Task: estimate the r2SCAN result for a selenium-for-antimony substitution (Se_Sb) in a sheet of GeSbTe3 (1 out of 8).
Answer: vacuum work function 4.98 eV

Task: estimate the HSE03 result for the (110) facet of HfAgZn in #107 (thickness t = 10.8 Å).
Answer: vacuum work function 4.03 eV

Q: What does HSE06 give for the (11-20) facet of beta-Nb2C (thickness t = 10.8 Å)?
A: The vacuum work function is 3.21 eV.

Task: estimate the r2SCAN result for a thallium-for-lead substitution (Tl_Pb) in a sheet of PbZnSeTe (1 out of 9) (remark: doubtful).
Answer: vacuum work function 5.70 eV

Q: What does PBEsol give for the (11-20) facet of VMoMnFeAl in #160 (thickness t = 4.1 Å)?
A: The vacuum work function is 4.69 eV.

Q: What does PBEsol give for the (10-10) facet of La6AlTe2 in #189 (thickness t = 7.5 Å)?
A: The vacuum work function is 2.95 eV.

Task: estimate the PBEsol result for the (001) facet of LiO2 in #205 (thickness t = 9.6 Å).
Answer: vacuum work function 5.37 eV

Q: What does LDA give for the (11-20) surface of Au3Ag in P-6m2 (4.3 Å film) (remark: doubtful)?
A: The vacuum work function is 5.39 eV.

Task: estimate the HSE06 result for the (10-10) facet of LaPd2Ga in #166 (thickness t = 7.6 Å).
Answer: vacuum work function 3.16 eV

Task: estimate the vdW-DF2 result for a (11-20) film of SrIrNiZn (about 8 Å thick, with Pt for the outermost Ir).
Answer: vacuum work function 3.41 eV

Q: What does HSE06 give for the (110) facet of Sc3Pd2Cu in #123 (thickness t = 4.6 Å)?
A: The vacuum work function is 3.32 eV.

Q: What does r2SCAN give for the (110) surface of BaAg3Sb2 in C2/m (8.8 Å film)?
A: The vacuum work function is 3.45 eV.